Simulation summary

| Crystal | System | Method | Remark | Initial-state contribution to the In 1s binding energy shift from the average over In atoms in the defect-free film [eV] | Initial-state contribution to the In 1s binding energy shift, referenced to the same atom with no defect present [eV] |
|---|---|---|---|---|---|
| amorphous InZnO_x (In/Zn = 2/1) | In atom (bonded to 4 O; 3.80 Å from the defect) at an O vacancy (charge 0; the missing O was bonded to 3 In; nearest metals In at 1.6 Å, In at 2.0 Å, In at 2.1 Å, Zn at 3.6 Å and Zn at 3.6 Å) | r2SCAN meta-GGA | not checked against measurements; a learned potential made the glass; with the core hole its sign may differ | 0.21 | 0.04 |